[rMGGAC] Ta₄InC₂P in P6̄m2, neutral tantalum vacancy (site 2 of 2), 32-atom cell: electronic density of states near the Fermi level (within about 0.4 eV) = 0.324 states/eV per atom
[PBEsol] Ca₃Cu₆As₃Sb₂P in P31m: ΔHf = -0.4 eV atom⁻¹